Relaxed structures from a DFT study of these cases:
- bis(ethylcyclopentadienyl)ruthenium adsorbed on a full inhibitor layer of butanethiol (bound by BuSH + OH* → C4H9S* + H2O; 5.5 per nm²) on hydroxylated wurtzite ZnO(0001), with 5.6 bridging OH per nm²
- the reaction [C4H9S]* + Ru(EtCp)2 → EtCp* + [C4H9S]Ru(EtCp) (Ru(EtCp)2 = bis(ethylcyclopentadienyl)ruthenium) at a full inhibitor layer of butanethiol (bound by BuSH + OH* → C4H9S* + H2O; 5.5 per nm²) on hydroxylated wurtzite ZnO(0001), with 5.6 bridging OH per nm²
- the reaction Ru(EtCp)2 → Ru(EtCp)* + EtCp* (Ru(EtCp)2 = bis(ethylcyclopentadienyl)ruthenium) at a full inhibitor layer of butanethiol (bound by BuSH + OH* → C4H9S* + H2O; 5.5 per nm²) on hydroxylated wurtzite ZnO(0001), with 5.6 bridging OH per nm²
- bis(ethylcyclopentadienyl)ruthenium adsorbed on a full inhibitor layer of butanethiol (bound by BuSH + OH* → C4H9S* + H2O; 5.5 per nm²), less one molecule per cell, on hydroxylated wurtzite ZnO(0001), with 5.6 bridging OH per nm²
- the reaction O-H* + Ru(EtCp)2 → O-Ru(EtCp)* + EtCpH (Ru(EtCp)2 = bis(ethylcyclopentadienyl)ruthenium) at a full inhibitor layer of butanethiol (bound by BuSH + OH* → C4H9S* + H2O; 5.5 per nm²), less one molecule per cell, on hydroxylated wurtzite ZnO(0001), with 5.6 bridging OH per nm²
- the reaction [C4H9S]* + Ru(EtCp)2 → EtCp* + [C4H9S]Ru(EtCp) (Ru(EtCp)2 = bis(ethylcyclopentadienyl)ruthenium) at a full inhibitor layer of butanethiol (bound by BuSH + OH* → C4H9S* + H2O; 5.5 per nm²), less one molecule per cell, on hydroxylated wurtzite ZnO(0001), with 5.6 bridging OH per nm²

They can include metastable forms and reference structures, such as a clean host or a free molecule. Learned potentials proposed many of the starting structures, and made any amorphous part.

A slab (C42H90O65RuS7Zn64), relaxed in r2SCAN+rVV10 with the first 72 atoms held:
269
Lattice="12.9027 0 0 -6.4513 11.174 0 0 0 35" pbc="T T F"
H -0.041 1.796 6
H 6.411 1.796 6
H -1.653 4.59 6
H 4.798 4.59 6
H -3.266 7.383 6
H 3.185 7.383 6
H -4.879 10.177 6
H 1.572 10.177 6
O -0.044 1.796 6.964
O 3.194 1.811 6.997
O 6.407 1.796 6.964
O 9.645 1.811 6.997
O -1.657 4.589 6.964
O 1.581 4.605 6.997
O 4.794 4.589 6.964
O 8.033 4.605 6.997
O -3.27 7.383 6.964
O -0.032 7.398 6.997
O 3.182 7.383 6.964
O 6.42 7.398 6.997
O -4.883 10.176 6.964
O -1.644 10.192 6.997
O 1.569 10.176 6.964
O 4.807 10.192 6.997
Zn 4.696 0.817 7.592
Zn 11.148 0.817 7.592
Zn 1.662 0.919 7.625
Zn 8.113 0.919 7.625
Zn 3.084 3.61 7.592
Zn 9.535 3.61 7.592
Zn 0.049 3.712 7.625
Zn 6.5 3.712 7.625
Zn 1.471 6.404 7.592
Zn 7.922 6.404 7.592
Zn -1.564 6.506 7.625
Zn 4.887 6.506 7.625
Zn -0.142 9.197 7.592
Zn 6.309 9.197 7.592
Zn -3.177 9.299 7.625
Zn 3.275 9.299 7.625
O 1.54 0.836 9.559
O 7.991 0.836 9.559
O 4.808 0.884 9.586
O 11.26 0.884 9.586
O -0.073 3.629 9.559
O 6.379 3.629 9.559
O 3.196 3.677 9.586
O 9.647 3.677 9.586
O -1.686 6.423 9.559
O 4.766 6.423 9.559
O 1.583 6.471 9.586
O 8.034 6.471 9.586
O -3.298 9.216 9.559
O 3.153 9.216 9.559
O -0.03 9.264 9.586
O 6.421 9.264 9.586
Zn 3.163 1.796 10.166
Zn 9.615 1.796 10.166
Zn 1.551 4.59 10.166
Zn 8.002 4.59 10.166
Zn -0.062 7.383 10.166
Zn 6.389 7.383 10.166
Zn -1.675 10.177 10.166
Zn 4.776 10.177 10.166
Zn -0.034 1.787 10.272
Zn 6.417 1.787 10.272
Zn -1.647 4.58 10.272
Zn 4.804 4.58 10.272
Zn -3.26 7.374 10.272
Zn 3.191 7.374 10.272
Zn -4.873 10.168 10.272
Zn 1.578 10.168 10.272
O 9.652 1.833 12.139
O 1.523 4.523 12.139
O -0.033 7.404 12.131
O 4.772 10.117 12.142
O -1.678 10.179 12.147
O 6.383 1.731 12.207
O -0.051 1.798 12.223
O 3.148 1.797 12.158
O -1.669 4.587 12.223
O 4.817 4.628 12.203
O 8.005 4.594 12.158
O -3.293 7.337 12.211
O 3.178 7.385 12.222
O 6.389 7.385 12.166
O -4.841 10.216 12.211
O 1.57 10.178 12.223
Zn 1.548 6.396 12.731
Zn 11.227 0.814 12.75
Zn 8.067 0.89 12.788
Zn 6.413 3.619 12.761
Zn 3.187 3.669 12.766
Zn -1.625 6.47 12.799
Zn -3.249 9.212 12.823
Zn -0.083 9.253 12.813
Zn 6.434 9.26 12.781
Zn 4.723 0.846 12.851
Zn 1.558 0.892 12.898
Zn -0.077 3.652 12.903
Zn 9.6 3.675 12.856
Zn 7.971 6.442 12.867
Zn 4.794 6.479 12.886
Zn 3.171 9.244 12.89
O 11.239 0.679 14.684
O 8.184 0.955 14.73
O 6.411 3.47 14.681
O 3.311 3.747 14.708
O 1.57 6.256 14.664
O -1.514 6.521 14.732
O -3.21 9.091 14.747
O 6.588 9.334 14.726
O 4.644 0.886 14.835
O -0.092 9.273 14.787
O 1.501 0.941 14.891
O -0.176 3.648 14.891
O 9.569 3.719 14.853
O 7.913 6.449 14.867
O 4.745 6.509 14.873
O 3.091 9.252 14.878
Zn 6.417 1.642 15.346
Zn 9.77 1.834 15.438
Zn 1.58 4.471 15.426
Zn 4.921 4.603 15.409
Zn -3.234 7.283 15.443
Zn 0.089 7.403 15.387
Zn 4.85 10.057 15.443
Zn -4.695 10.22 15.418
Zn 1.486 10.29 15.383
Zn -0.192 1.754 15.519
Zn 3.117 1.938 15.496
Zn 7.895 4.554 15.5
Zn -1.729 4.71 15.506
Zn 3.056 7.347 15.466
Zn 6.367 7.508 15.497
Zn -1.644 10.209 15.618
O 6.605 0.096 16.68
S 11.161 1.548 17.344
S 1.914 3.074 17.316
S 6.37 4.307 17.301
S -2.922 5.835 17.316
S 1.527 7.289 17.282
S 5.201 8.609 17.312
S -3.205 10.053 17.362
H 6.778 0.277 17.609
H 2.232 9.528 17.877
H 4.019 1.065 18.031
H 3.456 4.818 17.999
H 6.702 10.371 18.032
H -1.355 7.519 18.074
H -0.989 3.637 18.27
H 7.136 6.359 18.283
C 1.595 8.772 18.351
H 7.34 8.772 18.412
H 0.579 9.171 18.42
C 6.438 9.387 18.428
C 3.016 3.951 18.496
C -1.764 6.609 18.517
C 3.533 0.235 18.552
C -1.639 2.84 18.638
C 6.459 5.57 18.62
H -0.934 5.915 18.672
H 5.464 6.007 18.727
H 3.832 3.27 18.754
H 10.262 3.255 18.772
H 2.559 0.59 18.894
H -1.118 10.527 19.285
H 1.486 5.102 19.459
H -3.239 7.672 19.648
H 3.161 8.032 19.593
C 2.263 4.382 19.74
C 2.144 8.42 19.718
C -2.045 10.937 19.702
H -0.071 1.91 19.757
H 7.966 4.604 19.802
C -2.453 6.929 19.83
C 5.909 9.516 19.841
H 5.027 10.166 19.843
C -1.087 2.281 19.937
C 6.948 4.991 19.934
H 1.545 7.609 20.148
H 5.169 1.725 20.172
H 1.752 3.517 20.176
H 6.325 4.135 20.218
H -2.948 6.03 20.216
H 5.577 8.533 20.196
H -2.543 10.107 20.216
H 2.773 10.409 20.249
H 11.22 1.415 20.252
H 3.632 5.918 20.357
H -5.63 11.066 20.445
H -0.937 8.324 20.456
C 4.735 0.869 20.704
H -0.509 4.208 20.69
H 7.525 6.901 20.739
H -5.038 9.442 20.735
C 2.166 9.602 20.678
C 3.197 5.003 20.773
H 1.15 10.006 20.782
C 6.967 10.071 20.788
H 2.738 1.713 20.886
C -1.466 7.456 20.867
C -1.062 3.331 21.045
H 4.036 4.322 20.958
C 6.926 6.035 21.046
H -0.7 6.692 21.051
H -2.086 3.675 21.241
H 5.9 6.399 21.174
H 5.517 0.51 21.381
C 3.531 1.316 21.523
H 1.628 5.96 21.927
H 3.697 8.738 21.938
H -2.899 8.605 22.025
C 2.71 9.197 22.042
H 3.112 0.476 22.085
H 9.671 1.489 22.059
H 0.577 2.429 22.14
C 2.494 5.312 22.088
H 3.8 2.097 22.238
C -2.139 7.834 22.18
C 6.47 10.149 22.224
C -0.431 2.811 22.33
H 8.473 5.127 22.258
H 5.563 10.758 22.285
C 7.445 5.482 22.363
H 2.054 8.459 22.513
H 2.134 4.395 22.56
H -2.64 6.97 22.625
H 6.226 9.153 22.604
H 7.344 0.303 22.682
H 6.848 4.628 22.694
H 2.802 10.046 22.721
H -1.016 1.997 22.764
H 3.16 5.816 22.792
C 9.004 1.787 22.854
H -1.42 8.217 22.907
H -5.689 10.592 22.892
H -0.348 3.598 23.084
C 7.76 1.165 23.178
H 7.428 6.234 23.156
H -1.22 11.057 23.706
C 9.198 2.874 23.76
H 10.041 3.548 23.772
C 7.173 1.861 24.283
H 5.098 2.266 24.433
H 4.732 10.201 24.397
C 8.07 2.921 24.636
C 5.36 0.156 24.755
Ru 9.098 1.027 24.899
C 5.834 1.597 24.898
H -0.366 10.641 25.193
C 4.147 10.639 25.191
H 4.399 0.011 25.251
H 2.346 9.314 25.278
H 7.906 3.641 25.425
C 2.883 10.169 25.659
H 11.857 1.192 25.845
C 10.955 0.611 25.963
H 5.872 1.877 25.954
H 10.219 3.616 26.666
C 2.464 11.028 26.72
C 9.914 0.864 26.915
H 1.552 10.936 27.292
H -1.211 3.009 27.423
C 10.63 3.199 27.588
C 9.891 1.923 27.971
H 8.849 2.153 28.21
H 10.548 3.948 28.376
H 10.33 1.513 28.89

A slab (C42H90O65RuS7Zn64), relaxed in r2SCAN+rVV10 with the first 72 atoms held:
269
Lattice="12.9027 0 0 -6.4513 11.174 0 0 0 35" pbc="T T F"
H -0.041 1.796 6
H 6.411 1.796 6
H -1.653 4.59 6
H 4.798 4.59 6
H -3.266 7.383 6
H 3.185 7.383 6
H -4.879 10.177 6
H 1.572 10.177 6
O -0.044 1.796 6.964
O 3.194 1.811 6.997
O 6.407 1.796 6.964
O 9.645 1.811 6.997
O -1.657 4.589 6.964
O 1.581 4.605 6.997
O 4.794 4.589 6.964
O 8.033 4.605 6.997
O -3.27 7.383 6.964
O -0.032 7.398 6.997
O 3.182 7.383 6.964
O 6.42 7.398 6.997
O -4.883 10.176 6.964
O -1.644 10.192 6.997
O 1.569 10.176 6.964
O 4.807 10.192 6.997
Zn 4.696 0.817 7.592
Zn 11.148 0.817 7.592
Zn 1.662 0.919 7.625
Zn 8.113 0.919 7.625
Zn 3.084 3.61 7.592
Zn 9.535 3.61 7.592
Zn 0.049 3.712 7.625
Zn 6.5 3.712 7.625
Zn 1.471 6.404 7.592
Zn 7.922 6.404 7.592
Zn -1.564 6.506 7.625
Zn 4.887 6.506 7.625
Zn -0.142 9.197 7.592
Zn 6.309 9.197 7.592
Zn -3.177 9.299 7.625
Zn 3.275 9.299 7.625
O 1.54 0.836 9.559
O 7.991 0.836 9.559
O 4.808 0.884 9.586
O 11.26 0.884 9.586
O -0.073 3.629 9.559
O 6.379 3.629 9.559
O 3.196 3.677 9.586
O 9.647 3.677 9.586
O -1.686 6.423 9.559
O 4.766 6.423 9.559
O 1.583 6.471 9.586
O 8.034 6.471 9.586
O -3.298 9.216 9.559
O 3.153 9.216 9.559
O -0.03 9.264 9.586
O 6.421 9.264 9.586
Zn 3.163 1.796 10.166
Zn 9.615 1.796 10.166
Zn 1.551 4.59 10.166
Zn 8.002 4.59 10.166
Zn -0.062 7.383 10.166
Zn 6.389 7.383 10.166
Zn -1.675 10.177 10.166
Zn 4.776 10.177 10.166
Zn -0.034 1.787 10.272
Zn 6.417 1.787 10.272
Zn -1.647 4.58 10.272
Zn 4.804 4.58 10.272
Zn -3.26 7.374 10.272
Zn 3.191 7.374 10.272
Zn -4.873 10.168 10.272
Zn 1.578 10.168 10.272
O 9.653 1.835 12.139
O 1.523 4.523 12.138
O -0.033 7.406 12.13
O 4.772 10.119 12.143
O -1.678 10.181 12.147
O 6.383 1.733 12.207
O -0.052 1.799 12.224
O 3.148 1.798 12.159
O -1.669 4.588 12.223
O 4.817 4.629 12.203
O 8.006 4.596 12.159
O -3.294 7.339 12.211
O 3.178 7.387 12.222
O 6.389 7.386 12.167
O -4.842 10.217 12.211
O 1.571 10.179 12.224
Zn 1.548 6.397 12.726
Zn 11.227 0.815 12.753
Zn 8.068 0.892 12.787
Zn 6.413 3.621 12.761
Zn 3.187 3.671 12.766
Zn -1.626 6.471 12.797
Zn -3.25 9.214 12.82
Zn -0.083 9.255 12.812
Zn 6.434 9.261 12.783
Zn 4.724 0.848 12.852
Zn 1.558 0.893 12.899
Zn -0.078 3.653 12.903
Zn 9.6 3.676 12.858
Zn 7.971 6.444 12.868
Zn 4.794 6.48 12.887
Zn 3.172 9.245 12.891
O 11.24 0.682 14.687
O 8.187 0.959 14.73
O 6.413 3.473 14.682
O 3.313 3.751 14.708
O 1.569 6.258 14.659
O -1.515 6.523 14.73
O -3.21 9.095 14.745
O 6.589 9.337 14.728
O 4.645 0.89 14.836
O -0.089 9.276 14.786
O 1.501 0.944 14.893
O -0.177 3.65 14.891
O 9.57 3.722 14.855
O 4.745 6.511 14.873
O 7.914 6.452 14.869
O 3.092 9.254 14.88
Zn 6.42 1.646 15.345
Zn 9.771 1.836 15.443
Zn 1.58 4.475 15.423
Zn 4.923 4.605 15.411
Zn -3.234 7.289 15.443
Zn 0.087 7.405 15.384
Zn 4.851 10.059 15.444
Zn -4.691 10.225 15.418
Zn 1.489 10.294 15.383
Zn -0.193 1.758 15.522
Zn 3.117 1.943 15.496
Zn 7.896 4.558 15.502
Zn -1.728 4.714 15.506
Zn 3.055 7.346 15.465
Zn 6.366 7.51 15.498
Zn -1.641 10.211 15.616
O 6.61 0.098 16.68
S 1.912 3.081 17.315
S 6.372 4.309 17.303
S -2.922 5.845 17.316
S 1.522 7.28 17.277
S 5.199 8.609 17.315
S 11.161 1.554 17.351
S -3.197 10.055 17.362
H 6.779 0.28 17.609
H 2.219 9.517 17.887
H 4.031 1.076 17.999
H 3.447 4.837 17.986
H 6.728 10.357 18.01
H -1.35 7.521 18.085
H -0.962 3.637 18.267
H 7.136 6.363 18.283
C 1.59 8.753 18.358
H 7.347 8.754 18.402
H 0.573 9.146 18.44
C 6.453 9.381 18.417
C 3.555 0.249 18.535
C 3.022 3.963 18.485
C -1.769 6.614 18.526
C -1.636 2.859 18.633
C 6.462 5.572 18.621
H 3.848 3.289 18.727
H 10.272 3.296 18.744
H -0.946 5.914 18.689
H 5.466 6.006 18.731
H 2.585 0.605 18.889
H -1.088 10.542 19.248
H 1.5 5.1 19.479
H -3.249 7.687 19.643
H 3.17 8.006 19.576
C 2.285 4.381 19.743
C 2.154 8.39 19.717
C -2.002 10.967 19.676
H -0.111 1.902 19.79
H 7.976 4.613 19.8
C -2.468 6.94 19.833
C 5.94 9.533 19.834
H 5.062 10.19 19.836
C -1.118 2.307 19.949
C 6.956 4.993 19.934
H 5.203 1.772 20.08
H 1.562 7.574 20.147
H 1.784 3.51 20.179
H 6.338 4.132 20.217
H -2.97 6.045 20.216
H 5.609 8.558 20.209
H -2.495 10.152 20.219
H 2.777 10.38 20.245
H 11.159 1.464 20.271
H 3.636 5.932 20.36
H -5.584 11.086 20.391
H -0.954 8.332 20.472
C 4.804 0.92 20.645
H -0.5 4.233 20.67
H 7.529 6.902 20.749
H -4.995 9.465 20.701
C 2.185 9.566 20.682
C 3.234 4.998 20.766
H 1.168 9.96 20.809
C 7.014 10.099 20.757
H 2.807 1.75 20.889
H 4.093 4.333 20.908
C -1.488 7.465 20.879
C -1.075 3.376 21.038
C 6.928 6.034 21.049
H -0.725 6.7 21.069
H -2.09 3.748 21.224
H 5.902 6.399 21.171
H 5.618 0.587 21.295
C 3.625 1.365 21.502
H 3.752 8.718 21.908
H 1.678 5.884 21.992
H -2.929 8.615 22.027
C 2.759 9.161 22.033
H 3.233 0.527 22.085
H 9.677 1.693 22.139
C 2.566 5.256 22.108
H 3.912 2.155 22.199
H 0.544 2.47 22.161
C -2.172 7.841 22.187
C 6.54 10.207 22.198
C -0.459 2.87 22.337
H 8.465 5.12 22.27
H 5.638 10.821 22.263
C 7.438 5.478 22.369
H 2.124 8.409 22.511
H 7.439 0.292 22.623
H 2.246 4.319 22.569
H -2.678 6.978 22.625
H 6.3 9.219 22.603
H 6.835 4.626 22.694
H 2.848 10.009 22.715
H -1.057 2.069 22.78
H 3.241 5.761 22.802
H -5.606 10.659 22.844
C 8.976 1.881 22.938
H -1.458 8.222 22.921
H -0.374 3.668 23.078
C 7.78 1.145 23.188
H 7.418 6.228 23.163
H -1.199 10.944 23.426
C 9.068 2.916 23.917
H 9.855 3.649 23.996
C 7.113 1.721 24.316
H 4.684 10.163 24.297
H 5.016 1.998 24.493
C -1.061 11.054 24.503
C 7.92 2.818 24.762
H -0.282 10.353 24.811
Ru 9.09 0.995 24.929
C 5.784 1.307 24.866
H -1.997 10.767 24.983
C 4.148 10.601 25.123
H 2.347 9.286 25.313
H 7.69 3.468 25.593
H 11.897 1.153 25.713
C 2.911 10.136 25.665
C 11.005 0.569 25.877
H 5.794 1.427 25.953
C 2.545 10.981 26.762
C 10.021 0.801 26.886
H 0.512 10.456 27.044
H 10.044 1.596 27.615
H 7.288 1.726 27.738
C 1.355 10.8 27.651
C 7.416 0.883 28.419
H 1.563 9.992 28.362
H 6.483 0.733 28.964
H 8.182 1.156 29.147

A slab (C42H90O65RuS7Zn64), relaxed in r2SCAN+rVV10 with the first 72 atoms held:
269
Lattice="12.9027 0 0 -6.4513 11.174 0 0 0 35" pbc="T T F"
H -0.041 1.796 6
H 6.411 1.796 6
H -1.653 4.59 6
H 4.798 4.59 6
H -3.266 7.383 6
H 3.185 7.383 6
H -4.879 10.177 6
H 1.572 10.177 6
O -0.044 1.796 6.964
O 3.194 1.811 6.997
O 6.407 1.796 6.964
O 9.645 1.811 6.997
O -1.657 4.589 6.964
O 1.581 4.605 6.997
O 4.794 4.589 6.964
O 8.033 4.605 6.997
O -3.27 7.383 6.964
O -0.032 7.398 6.997
O 3.182 7.383 6.964
O 6.42 7.398 6.997
O -4.883 10.176 6.964
O -1.644 10.192 6.997
O 1.569 10.176 6.964
O 4.807 10.192 6.997
Zn 4.696 0.817 7.592
Zn 11.148 0.817 7.592
Zn 1.662 0.919 7.625
Zn 8.113 0.919 7.625
Zn 3.084 3.61 7.592
Zn 9.535 3.61 7.592
Zn 0.049 3.712 7.625
Zn 6.5 3.712 7.625
Zn 1.471 6.404 7.592
Zn 7.922 6.404 7.592
Zn -1.564 6.506 7.625
Zn 4.887 6.506 7.625
Zn -0.142 9.197 7.592
Zn 6.309 9.197 7.592
Zn -3.177 9.299 7.625
Zn 3.275 9.299 7.625
O 1.54 0.836 9.559
O 7.991 0.836 9.559
O 4.808 0.884 9.586
O 11.26 0.884 9.586
O -0.073 3.629 9.559
O 6.379 3.629 9.559
O 3.196 3.677 9.586
O 9.647 3.677 9.586
O -1.686 6.423 9.559
O 4.766 6.423 9.559
O 1.583 6.471 9.586
O 8.034 6.471 9.586
O -3.298 9.216 9.559
O 3.153 9.216 9.559
O -0.03 9.264 9.586
O 6.421 9.264 9.586
Zn 3.163 1.796 10.166
Zn 9.615 1.796 10.166
Zn 1.551 4.59 10.166
Zn 8.002 4.59 10.166
Zn -0.062 7.383 10.166
Zn 6.389 7.383 10.166
Zn -1.675 10.177 10.166
Zn 4.776 10.177 10.166
Zn -0.034 1.787 10.272
Zn 6.417 1.787 10.272
Zn -1.647 4.58 10.272
Zn 4.804 4.58 10.272
Zn -3.26 7.374 10.272
Zn 3.191 7.374 10.272
Zn -4.873 10.168 10.272
Zn 1.578 10.168 10.272
O 9.648 1.834 12.139
O 1.525 4.524 12.137
O -0.034 7.402 12.131
O 4.77 10.121 12.142
O -1.678 10.178 12.147
O 6.382 1.729 12.207
O -0.051 1.801 12.222
O 3.149 1.797 12.159
O -1.671 4.586 12.224
O 4.82 4.627 12.204
O 8.003 4.594 12.16
O -3.294 7.336 12.212
O 3.182 7.384 12.223
O 6.39 7.385 12.167
O -4.842 10.217 12.209
O 1.567 10.174 12.222
Zn 11.226 0.819 12.748
Zn 1.55 6.396 12.728
Zn 8.065 0.886 12.786
Zn 6.413 3.616 12.766
Zn 3.188 3.669 12.765
Zn -1.626 6.469 12.801
Zn -3.251 9.212 12.819
Zn -0.085 9.251 12.815
Zn 6.433 9.262 12.777
Zn 4.723 0.844 12.851
Zn 1.557 0.893 12.897
Zn -0.076 3.655 12.902
Zn 9.598 3.675 12.859
Zn 7.97 6.441 12.87
Zn 4.798 6.477 12.89
Zn 3.17 9.243 12.887
O 11.238 0.694 14.682
O 8.179 0.943 14.729
O 6.413 3.458 14.687
O 3.314 3.747 14.706
O 1.574 6.258 14.66
O -1.516 6.518 14.735
O -3.214 9.092 14.743
O 6.584 9.344 14.72
O 4.646 0.879 14.838
O -0.096 9.266 14.788
O 1.499 0.944 14.889
O -0.172 3.658 14.889
O 9.562 3.719 14.857
O 7.911 6.448 14.874
O 4.756 6.507 14.88
O 3.089 9.249 14.874
Zn 6.418 1.627 15.347
Zn 9.755 1.831 15.439
Zn 1.586 4.475 15.429
Zn 4.923 4.595 15.416
Zn -3.236 7.286 15.44
Zn 0.092 7.399 15.384
Zn 4.842 10.071 15.434
Zn -4.697 10.224 15.417
Zn 1.486 10.277 15.394
Zn -0.191 1.769 15.519
Zn 3.121 1.934 15.494
Zn 7.884 4.552 15.505
Zn -1.734 4.707 15.506
Zn 3.066 7.345 15.463
Zn 6.37 7.522 15.497
Zn -1.648 10.2 15.622
O 6.616 0.073 16.688
S 11.15 1.536 17.332
S 1.916 3.054 17.305
S 6.353 4.309 17.318
S -2.93 5.845 17.321
S 1.544 7.241 17.276
S 5.2 8.642 17.304
S -3.218 10.043 17.359
H 6.778 0.245 17.62
H 6.732 10.424 17.899
H -1.277 7.463 18.045
H 2.267 9.431 18.008
H 3.984 1.056 18.052
H 3.392 4.808 18.095
H 7.07 6.433 18.167
H 10.773 3.675 18.385
C 1.646 8.642 18.445
C 6.397 9.511 18.396
C 2.993 3.893 18.536
C 6.4 5.658 18.549
C -1.738 6.589 18.509
H 7.269 8.867 18.527
C 3.509 0.216 18.566
H 5.398 6.088 18.606
H 0.633 9.034 18.578
C 11.205 2.729 18.718
H 3.834 3.229 18.748
H -0.948 5.853 18.682
H 2.532 0.556 18.916
H -0.636 2.887 18.925
H -1.119 10.546 19.282
H 9.428 1.963 19.64
H 1.437 4.939 19.574
H -3.151 7.762 19.61
H 3.253 7.815 19.58
H 4.845 10.411 19.557
C 5.77 9.853 19.733
C -2.061 10.914 19.707
C 2.221 4.207 19.804
H 7.885 4.797 19.834
C -2.411 6.978 19.812
C 2.238 8.186 19.766
C 10.459 2.198 19.933
C 6.872 5.208 19.917
H 0.414 0.481 20.138
H 5.023 1.732 20.24
H 1.711 3.301 20.153
H -2.962 6.12 20.212
H 1.655 7.342 20.151
H 5.489 8.929 20.25
H -2.531 10.051 20.192
H 10.917 1.257 20.251
H 6.231 4.401 20.291
H 2.841 10.148 20.392
H 7.482 7.189 20.486
H -0.867 8.335 20.452
H 3.6 5.669 20.574
H -5.202 10.193 20.628
C 6.714 10.673 20.606
C 4.679 0.82 20.748
H 9.848 4.056 20.831
H -0.564 4.199 20.806
C -1.401 7.464 20.847
C 2.277 9.301 20.8
C 3.127 4.739 20.91
C 6.857 6.384 20.89
H 5.838 6.785 20.945
H -0.645 6.685 21.002
H 1.257 9.668 20.973
H 2.628 1.496 21.083
C 10.438 3.176 21.109
H 3.94 4.024 21.082
H 5.512 0.493 21.373
C 3.491 1.134 21.648
C -1.083 3.62 21.572
H 8.413 0.675 21.734
H -0.452 2.758 21.813
H 9.914 2.703 21.945
H 3.891 8.427 21.949
H 11.657 0.132 22.039
H -2.827 8.576 22.05
C 6.198 10.844 22.029
H 1.543 5.675 22.061
C 2.897 8.849 22.116
H 3.177 0.237 22.191
C 2.373 4.977 22.211
H 8.339 5.58 22.247
C -2.052 7.814 22.179
C 7.334 6.01 22.283
H 3.748 1.895 22.389
H 7.688 3.157 22.474
H -1.148 4.249 22.464
H 6.11 9.874 22.527
H 0.413 0.295 22.628
C 7.755 0.923 22.552
H 1.949 4.044 22.59
H -2.528 6.936 22.623
H 2.288 8.072 22.586
H 6.67 5.27 22.734
H 2.997 9.674 22.824
C 7.369 2.239 22.944
H 7.371 6.876 22.949
H -1.323 8.199 22.896
H 3.022 5.394 22.984
H 0.71 10.097 23.374
C 0.638 11.172 23.414
C 6.471 2.143 24.055
H 4.938 3.61 24.111
H 11.014 2.547 24.23
C 6.301 0.749 24.337
H 8.939 4.555 24.251
H 4.531 11.039 24.407
Ru 8.41 1.261 24.598
C 5.787 3.29 24.731
H 6.474 4.142 24.76
H -2.304 4.873 24.758
C 10.446 1.97 24.944
C 10.429 0.546 25.035
H 5.682 0.333 25.117
C 9.559 4.875 25.091
H 9.295 5.903 25.344
C 9.591 2.502 25.965
C 9.563 0.184 26.11
H 4.529 2.198 26.126
C 5.294 2.977 26.137
C 9.358 3.946 26.282
H 2.891 10.354 26.437
H 4.856 3.861 26.602
C 9.05 1.387 26.68
H 8.343 4.058 26.676
H 6.117 2.627 26.763
H 10.032 4.243 27.094
H 8.375 1.453 27.521
